First-principles data

single Sn atom adsorbed on Si(111) with a monolayer of F (one atop each top-layer Si atom) by r2SCAN+rVV10 (remark: this method missed its lab check on metal adatoms; a lower site may have been missed; an idealized termination; one such structure, met by chance) -> free-atom-referenced adsorption energy once the atom has entered or restructured the surface -1.849 eV
adsorbed Re monomer on clean W$_{2}$N(001) in the tetragonal β-Mo$_{2}$N-type phase by rev-vdW-DF2 (remark: the same calculation in r2SCAN+rVV10 missed its lab check on metal adatoms; functionals disagree on its spin; the surface is metastable, as it has a lower form; one such structure, met by chance) -> free-atom-referenced adsorption energy once the atom has entered or restructured the surface -7.177 eV
a single W adatom on Ru(0001) with Sb in a quarter of its top layer by GGA-PBEsol (remark: the same calculation in r2SCAN+rVV10 missed its lab check on metal adatoms; the added element's arrangement is assumed; one such structure, met by chance) -> free-atom-referenced adsorption energy once the atom has entered or restructured the surface -9.849 eV
single titanium adatom at a close-packed step of Al(100) by r2SCAN+rVV10 (remark: this method missed its lab check on metal adatoms; one such structure, met by chance) -> free-atom-referenced adsorption energy once the atom has entered or restructured the surface -4.933 eV